Within HSE06 (on a learned potential's structures, which DFT didn't relax again where its forces were small, with any size correction from that potential's own relaxations, and in HSE06's lattice), Sc3BO6 [Pnma] (ion: Cu, by: interstitial, directions: 1) is found to have an E_m (Cu_i, lowest-barrier path, HSE06) of 1.59 eV. Sr₅Te₂S₃ [R3̄m] was studied in DFT-HSE06, where its calculated min. direct gap equals 3.03 eV and its calculated band gap with SOC equals 2.09 eV. Within r2SCAN+rVV10, TbLuBr3 [C2/m] is found to have a ΔH_f of -1.69 eV atom⁻¹. GeSiSe₄ [I4̄] was studied in r2SCAN+rVV10, where its closest approach in energy of the next band to the lowest conduction band in the vicinity of the CBM equals 1.08 eV, its m*_e along the lightest axis equals 0.46 mₑ, its electron effective mass in the heaviest direction equals 0.78 mₑ, its energy of the lowest opposite-spin conduction state above the conduction band minimum equals 0.00 eV, its splitting between the lowest and next conduction bands at the conduction band minimum equals 1.14 eV and its closest approach in energy of the top valence band to the next lower band around the VBM equals 0.27 eV. Within r2SCAN+U, La₂FeAlO₆ (112̄0) [R3̄] is found to have an E_surf of 1.25 J/m^2. C₅H₆O₂N₂ [Ibam] was studied in r2SCAN+rVV10, where its calculated band-gap energy equals 3.64 eV. Within r2SCAN+rVV10, Li3NbSe4 [Pna21] is found to have a calculated density of 3.65 g/cm3 and a formation energy with respect to competing phases of 55 meV/atom. Within r2SCAN+rVV10, the (100) surface of Zr2As [Pnnm] is found to have an E_surf of 1.83 J/m^2. The (001) surface of YAg4SnSb2Te8 [C2/m] was studied in DFT-r2SCAN, where its E_surf equals 0.31 J/m^2. Within DFT-r2SCAN, Ti2CuAuSi2 [Pmn21] is found to have a calculated density of 7.76 g/cm3, a cohesive energy of the solid of 4.84 eV atom⁻¹ and an electronic density of states at the Fermi level N(E_F) of 0.607 per eV per atom. BaAuSi (101̄3) [P6₃/mmc] was studied in DFT-r2SCAN, where its E_surf equals 0.74 J/m^2. Within DFT-HSE06, InAlP2 [Pmc21] is found to have a calculated band-gap energy of 2.19 eV. Experiment gives Al0.5In0.5P (alloy, F-43m) a smallest direct gap of 2.61 eV (film, 6e+17 carriers per cm³, p-type cladding layer in laser structure, photoreflectance).